Q: What does r2SCAN meta-GGA give for BaEr2PdO5 (Immm)?
A: The electronic DOS in a window of about ±0.2 eV centered on the Fermi energy is 0.315 states/eV per atom, the spin polarisation near the Fermi level is -83.32 % and the highest spin magnetic moment among all atomic sites is 2.925 μB.